Calculated properties

Task: estimate the HSE06 on r²SCAN geometries result for an O atom (bonded to 2 Ga and 1 Zn; 3.98 Å from the defect) at an O vacancy (charge 0; the missing O was bonded to 2 In and 1 Ga; nearest metals In at 1.5 Å, Ga at 1.7 Å, In at 2.5 Å, Zn at 3.2 Å and In at 3.5 Å) in amorphous InGaZnO4 of low density (5.53 g/cm³) (remark: such values missed their lab check; a learned potential made the glass).
Answer: ¹⁷O quadrupolar coupling constant C_Q 5.02 MHz